Calculated properties

| Formula | Case | Theory | Shortest bond from adsorbate C to surface Ta [Å] |
|---|---|---|---|
| CoCp(CO)2 adsorbed on bare Ta(110) | coverage 0.81 per nm², intact | rev-vdW-DF2 | 2.13 |